Computed values

- C2/m β-Ga2O3 with 8.33% Mn-for-Ga substitution (3.2×10²¹ dopants per cm³), neutral dopant in a periodic supercell, site coordinated by 6 O, undoped r2SCAN lattice parameters, Cs site symmetry, without SOC: r²SCAN (remark: not checked against measurements; another form is close in energy, and other methods may prefer it) fraction of the conduction band edge state on manganese 1.9 %, Ec(minority spin) − Ec(majority spin) 0.035 eV